[r2SCAN] ZnRu3Nb2 (space group #65): bulk elastic modulus = 238 GPa
[r²SCAN+rVV10] Ni3GeH (space group #221): bulk elastic modulus = 215 GPa
[r2SCAN] PdNb3 (space group #65): bulk elastic modulus = 187 GPa
[r²SCAN+rVV10] AlNi6Te2 (space group #107): bulk elastic modulus = 131 GPa